DFT results

Q: What does r²SCAN give for a (11-20)-oriented Zn2SrF6 surface (space group P-31m) (film thickness 5.3 Å)?
A: The surface energy is 0.53 J/m².

Q: What does r²SCAN give for a (010)-oriented Ca5SrO6 surface (space group C2/m) (film thickness 15.4 Å)?
A: The surface energy is 1.75 J/m².

Task: estimate the SevenNet-0 (machine-learned potential) result for a (10-11)-oriented Mo3N2 surface (space group R-3m) (film thickness 4.9 Å).
Answer: surface energy 1.40 J/m²

Task: estimate the WC result for a (11-20)-oriented Zn2MgN2 surface (space group P-3m1) (film thickness 8.3 Å).
Answer: surface energy 2.09 J/m²